{"compound": "aeschynite-type WCrYO6 (210)", "system": "O (out of 7 O) termination above 3 O, O, YW, Cr, CrW, 6 O (out of 7 O) and O", "method": "r2SCAN+U", "filled surface-state position with respect to the VB maximum [eV]": 0.45, "unoccupied surface-state depth (Ec − Ess) [eV]": 0.22, "tensile surface stress τ averaged over in-plane directions [N/m]": 1.1}
{"compound": "InScTe3", "space_group": "Cmc2_1", "system": "antisite In on the Sc sublattice", "method": "r2SCAN+rVV10 with HSE06 band edges", "acceptor ionization energy (0/−) [eV]": 1.03, "(0/−) acceptor level below the conduction band [eV]": 0.13}